| compound | system | theory | remark | result |
|---|---|---|---|---|
| C-type (bixbyite) In2O3(111) without adsorbates | Mo atom (bonded to 6 F, and to O of the surface) of intact adsorbed MoF6, coverage 0.56 per nm² | r²SCAN on r²SCAN+rVV10 geometries | partly dissociated, with a bond stretched by over 18%; at best metastable, as a reacted form is lower; a bond of the surface opens | Q_Bader of Mo (ground state) 3.08 e |
| α-cristobalite SiO2(101) with 4.9 single silanols per nm² | Mo atom (in a molecule with no bond to the surface; bonded to 12 C) of intact adsorbed Mo(C6H6)2, coverage 0.61 per nm² | r²SCAN on r²SCAN+rVV10 geometries | - | Q_Bader of Mo (ground state) 0.96 e; final-state Bader charge of Mo, including the core-hole charge 0.80 e; gain in QTAIM electron population of the adsorbate due to the core hole (exaggerates the charge transfer) 0.07 |